Task: estimate the transition-state theory on ωB97M-V//r2SCAN+rVV10 result for the reaction PH3(g) + H* → PH2* + H2(g) (exchange with a surface group; the two bonds swap partners) at a surface Si atom at a step's edge on H-covered Si(001)-2×1 with unrebonded SB steps (4.73 nm² simulation cell) (remark: not checked against measurements).
Answer: log10 of the rate of crossing the barrier in s⁻¹ (from the gas at 1 Torr, per free site, 400 °C) -15.2, log10 of the rate of crossing the barrier in s⁻¹ (from the gas at 1 Torr, per free site, 600 °C) -11.0, log10 of the rate of crossing the barrier in s⁻¹ (from the gas at 1 Torr, per free site, 800 °C) -8.4, log10 of the rate of crossing the barrier in s⁻¹ (from the gas at 1 Torr, per free site, 1000 °C) -6.6, log10 of the rate constant of crossing the barrier in s⁻¹ (from the adsorbed state, 400 °C) -8.1 and log10 of the rate constant of crossing the barrier in s⁻¹ (from the adsorbed state, 600 °C) -3.7